Simulation summary

AM05 run on ordered Si0.125Ge0.875 (P-4m2), +3% [001] uniaxial strain, lateral dimensions fixed finished: calculated band gap = 0.0 eV
PET-OMat-S (machine-learned potential) run on RuRh2Al3 (P4/mmm) finished: elastic stiffness constant C44 = 107.7 GPa, Poisson's ratio νH in the Hill approximation = 0.258, longitudinal sound velocity vl (polycrystalline) = 6.530 km s⁻¹, transverse wave speed cT in a polycrystalline solid = 3.730 km s⁻¹, Debye temperature (elastic) = 518.2 K
LAK run on VWS3Se (P3m1) (remark: doubtful: it includes the strain energy of another functional's geometry) finished: formation enthalpy = -0.8 eV per atom
vdW-DF2 run on MgCoPb (P4/nmm) (remark: without LO-TO splitting) finished: highest Γ-point phonon frequency = 245 cm⁻¹